Within TASK, V_O defect in the interface region of a-SiO2 on a-InGaZnO4, interface model 2 (5.7 Å into the amorphous SiO2 from interface 2, at a site bonded to 2 Si) (remark: one site in one model; a metastable level in HSE06; not converged with the cell's size; the same calculation in HSE06 missed its lab check) is found to have an E(+2/+1) − E_V, with E_V of amorphous InGaZnO4 of 1.65 eV and an E(+1/0) − E_V, with E_V of amorphous InGaZnO4 of 2.19 eV.

a single oxygen vacancy flanked by 2 N that substitute for 2 O, near the interface of amorphous Al2O3 on amorphous InGaZnO4 (5.1 Å into the amorphous Al2O3 from interface 1) was studied in TASK (remark: one site in one model; a metastable level in HSE06; the glass itself may hold the carrier; the defect moves or rebonds away from this site; includes a wider rearrangement of the stack; the same calculation in HSE06 missed its lab check), where its E(+2/+1) − E_V, with E_V of amorphous InGaZnO4 equals 0.90 eV.

Within r2SCAN, oxygen vacancy near the a-HfO2/a-InGaZnO4 interface (2.4 Å into the amorphous InGaZnO4 from interface 1, at a site bonded to 1 Ga + 2 In + 1 Zn) (remark: one site in one model; one charge is only metastable; the glass itself may hold the carrier; includes a wider rearrangement of the stack; not converged with the cell's size; a lower structure may be missing; the same calculation in HSE06 missed its lab check) is found to have an E(+2/0) − E_V, with E_V of amorphous InGaZnO4 of 2.04 eV.